First-principles data

Sc2GeS [R-3m] was studied in r2SCAN meta-GGA, where its resistivity times mean free path along worst axis equals 43.7 ×10⁻¹⁶ Ω m². Within r2SCAN meta-GGA, Pr₂MgGe₂ [P4/mbm] is found to have a resistivity times mean free path along worst axis of 41.0 ×10⁻¹⁶ Ω m². La₂InSe [Cmcm] was studied in r²SCAN+rVV10, where its resistivity times mean free path along worst axis equals 40.2 ×10⁻¹⁶ Ω m². BaSr₂Ga [P4/mmm] was studied in r2SCAN meta-GGA, where its resistivity times mean free path along worst axis equals 708 ×10⁻¹⁶ Ω m². Sr₆PdAu₂ [Pnnm] was studied in r2SCAN meta-GGA, where its resistivity times mean free path along worst axis equals 112 ×10⁻¹⁶ Ω m². Y3Cu4Au2 [C2/m] was studied in r2SCAN meta-GGA, where its resistivity times mean free path along worst axis equals 18.5 ×10⁻¹⁶ Ω m². Within r2SCAN meta-GGA, Y₂Sc₃ [R3̄m] is found to have a resistivity times mean free path along worst axis of 22.1 ×10⁻¹⁶ Ω m² and a spin polarisation of current of 0.0 %. Within r2SCAN meta-GGA, Sc3CuSe [C2/m] is found to have a resistivity times mean free path along worst axis of 77.5 ×10⁻¹⁶ Ω m². BaAgGa₂Si [Imm2] was studied in r2SCAN meta-GGA, where its resistivity times mean free path along worst axis equals 29.3 ×10⁻¹⁶ Ω m². Within r2SCAN meta-GGA, Sc₄Pd₂Ag [R3̄m] is found to have a resistivity times mean free path along worst axis of 16.2 ×10⁻¹⁶ Ω m². Within r2SCAN meta-GGA, WNi₄Pt₃ [C2/m] is found to have a resistivity times mean free path along worst axis of 18.7 ×10⁻¹⁶ Ω m². SrIrGe₂Si [I4mm] was studied in r2SCAN meta-GGA, where its resistivity times mean free path along worst axis equals 22.4 ×10⁻¹⁶ Ω m². FeSnIrO₆ [P3̄1c] was studied in r²SCAN+U, where its resistivity times mean free path along worst axis equals 315 ×10⁻¹⁶ Ω m² and its spin polarisation of current equals 100 %. NbV₅Fe₆ [Cmmm] was studied in r2SCAN meta-GGA, where its resistivity times mean free path along worst axis equals 10.7 ×10⁻¹⁶ Ω m² and its spin polarisation of current equals 28 %. Within r2SCAN meta-GGA, TbAg₂Si₂ [I4/mmm] is found to have a resistivity times mean free path along worst axis of 21.8 ×10⁻¹⁶ Ω m². Ca₂Zn₂Sn₃ [Cmcm] was studied in r2SCAN meta-GGA, where its resistivity times mean free path along worst axis equals 58.9 ×10⁻¹⁶ Ω m².